DFT results

According to DFT-r2SCAN, Mo interstitial in a-As₂Se₃ (charge state +2, E_F at midgap, averaged over the lowest-energy site of each cell) (remark: not checked against measurements; a learned potential made the glass; the guest binds to a flaw of the glass in some cells) has a solution energy (against bulk Mo) of 0.29 eV and a solution energy (against a free Mo atom) of -5.33 eV. At the HSE06 at r2SCAN's lattice level, the F_O-B_Be complex in wurtzite beryllia (No. 186) (charge -1, C1 symmetry, atom: the defect's B, with 2 O and 2 Be as neighbours) shows a single-atom (Einstein) wavenumber (stiffest axis, with all other atoms held) of 884 cm-1.